| Formula | Case | Theory | Remark | Adsorption energy of the reacted state relative to the gas-phase molecule (negative if exothermic) [eV] |
|---|---|---|---|---|
| SiH₂I₂/wz-ZnO(10-10) (clean) | coverage 0.75 per nm², reacted: split into SiH2I (on O and Zn) and I (on Zn), 1 I-Si bond opened | ωB97M-V//r2SCAN+rVV10 | not checked against measurements; other products may be lower | -3.44 |
| SiH2I2 adsorbed on fluorinated bixbyite In2O3(111), with 3.4 bridging F per nm² | coverage 0.56 per nm², reacted: split into SiH2I (on O) and I (on In), 1 I-Si bond opened | HSE06-D3//r2SCAN+rVV10 | not checked against measurements; other products may be lower | -2.72 |
| SiMe3(NHSiMe3) adsorbed on bare monoclinic HfO2(001) | coverage 0.95 per nm², reacted: split into SiC3H10N (on Hf) and SiC3H9 (on O), 1 Si-N bond opened | rev-vdW-DF2//r2SCAN+rVV10 | not checked against measurements; the surface is metastable, as it has a lower form; other products may be lower | -2.47 |
| SiH2(NHtBu)2 adsorbed on bare TiN(111), ending in Ti | coverage 0.68 per nm², reacted: split into SiC8H21N2 (on Ti) and H (on Ti), 1 Si-H bond opened | r2SCAN+rVV10 | this method missed its lab check; the slab's magnetism is unchecked; the slab's magnetism is probably much exaggerated; other products may be lower | -4.39 |
| GaMe3 adsorbed on fluorinated α-Al2O3(0001), with 5.1 terminal F and 5.1 bridging F per nm² | coverage 0.73 per nm², reacted: split into GaC2H6 (on F) and CH3 (on Al), 1 Ga-C bond opened | HSE06-D3//r2SCAN+rVV10 | not checked against measurements; other products may be lower | -1.81 |
| CF2 adsorbed on Ge(100)-(2×1), with one SH and one H on each dimer, and every SH on the same side of the row | coverage 0.78 per nm², reacted: CHF2 (with H from the surface, on Ge) | ωB97M-V//r2SCAN+rVV10 | not checked against measurements; other products may be lower | -2.53 |
| F₂ on clean Pd(111) | coverage 0.95 per nm², reacted: split into 2 × F (on Pd), 1 F-F bond opened | vdW-DF2 | the same calculation in r2SCAN+rVV10 missed its lab check | -4.56 |
| Ti(OiPr)4 adsorbed on Si0.5Ge0.5(100)-(2×1), with one Cl on each dimer atom | coverage 0.41 per nm², reacted: split into TiC9H21O3Cl (with Cl from the surface, unbound) and C3H7O (on Si), 1 Ti-O bond opened | r2SCAN+rVV10 | not checked against measurements; one random arrangement of the alloy; other products may be lower | -1.09 |
| Si₂Cl₆ on clean Pt(111) | coverage 0.94 per nm², reacted: split into SiCl3 (on Pt), SiCl2 (on Pt) and Cl (on Pt), 1 Si-Si and 1 Si-Cl bonds opened | rev-vdW-DF2 | the same calculation in r2SCAN+rVV10 missed its lab check; other products may be lower | -3.55 |
| CF₂ adsorbed on AlN(10-10) with one NH₂ on each top Al and one H on each top N | coverage 1.08 per nm², reacted: CHF2 (with H from the surface, on N) | rev-vdW-DF2//r2SCAN+rVV10 | not checked against measurements; other products may be lower | -2.92 |
| trisilylamine adsorbed on clean GaN(10-10) | coverage 1.01 per nm², reacted: split into Si3NH7 (on N) and 2 × H (on Ga), 2 Si-H bonds opened | ωB97M-V//r2SCAN+rVV10 | not checked against measurements; other products may be lower | -5.44 |
| AlEt3 adsorbed on Si(100)-(2×1), with one F on each dimer atom | coverage 0.85 per nm², reacted: split into AlC4H10F (with F from the surface, on F) and C2H5 (on Si), 1 Al-C bond opened | RPBE-D3//r2SCAN+rVV10 | not checked against measurements; counts from the monomer, though the vapour can be largely dimers; other products may be lower | -1.99 |